Calculated properties

HSE06-D3//r2SCAN+rVV10 predicts that Ti(OMe)4 adsorbed on bare Si(100), with buckled dimers (p(2×2)) (adsorbed as the whole molecule, 0.85 per square nanometre) (remark: the same calculation in r2SCAN+rVV10 missed its lab check; counts from the monomer, though the vapour can be largely dimers) has an E_ad (negative values indicate attraction to the surface) of -2.75 eV.

binary-encounter-Bethe (BEB) theory on Hartree-Fock orbitals with an ωB97M-V threshold predicts that gaseous InMe(OH)2 (name: dihydroxo(methyl)indium) (remark: not checked against measurements) has a total electron-impact ionization cross section Q_ion(100 eV) of 10.1 Å², a total electron-impact ionization cross section Q_ion(200 eV) of 8.64 Å², a total electron-impact ionization cross section Q_ion(500 eV) of 5.42 Å² and a total electron-impact ionization cross section Q_ion(1000 eV) of 3.39 Å².

optB88-vdW//rev-vdW-DF2 predicts that the Langmuir–Hinshelwood step H* + Sc(CH3CH(CH2)CH3)Br2* → CH3CH(CH3)CH3* + ScBr2* on Al3Sc(111) (Al/Sc-terminated) (remark: the same calculation in rev-vdW-DF2 missed its lab check; the saddle is only one stage's, and another may be higher; DFT didn't follow the whole path) has a ΔE‡ from the separately adsorbed reactants of 0.78 eV.

scalar-relativistic MP2 gives an isolated neutral Re–Hg atom pair (lowest-energy state found, classical scattering from the repulsive branch, as a function of c.m. collision energy) (remark: not checked against measurements; less sure, as one determinant describes the pair poorly) a σ_m at 100 eV of 5.82 Å² and a σ_m at 300 eV of 3.81 Å².

r²SCAN gives Co at an interstitial site in 4H-silicon carbide (N↑ − N↓ equivalent to 1 μB at q = 0 and 0 μB at q = -1) (remark: one charge is never the lowest (negative U); from an extrapolated curve; such barriers missed their lab check, and real ones can be far lower) a hole capture barrier E_b (classical, CCD, initial charge state q = -1) of 0.99 eV.

HSEsol predicts that H at an interstitial site neighboring a Mg-on-Al substitution in aluminum nitride (ground-state configuration in each charge state) (remark: the pair may not be bound; not checked against measurements) has a charge-state transition level (0/-2) referenced to the VBM of 4.02 eV, a ∂(ε(0/-2) − E_VBM)/∂P of 8 meV/GPa and a pressure coefficient of the (0/-2) transition level relative to the conduction band, as depth below the CBM of 35 meV/GPa.

TASK on r2SCAN geometries gives SiGe (F-43m) with Al on 3.12% of the Ge sites (7.3×10²⁰ cm⁻³) (ordered alloy, periodic array of neutral dopants, at the undoped r2SCAN lattice, no spin-orbit coupling) (remark: the same calculation in HSE06 missed its lab check) a calculated shift in band-gap energy when the undoped host is given as many holes, balanced by a uniform negative background charge of 0.018 eV, a hole effective mass from the plasma frequency (undoped host in jellium, same p) of 0.294 m0 and an unscreened plasma energy of the pristine host with as many holes and a uniform compensating background charge of 1.85 eV.

PBEsol ΔSCF on r2SCAN+rVV10 geometries predicts that an O atom (in C6H15O3Ti; bonded to C and Ti) of the adsorbed product of the step O-Ti(OiPr)3* + H2O → O-Ti(OH)(OiPr)2* + iPrOH (earlier: Ti(OiPr)4 binds at O-H and loses OiPr as iPrOH) on hydroxylated anatase TiO2 (001) facet with 4.7 singly coordinated OH groups per nm² (areal coverage of 0.78 per square nanometer) (remark: not checked against measurements; the real surface's full reconstruction is left out; the product may have lower forms) has a core-level O 1s binding-energy shift (relative to O bonded to C and Ti in gaseous Ti(OiPr)4) of 0.05 eV.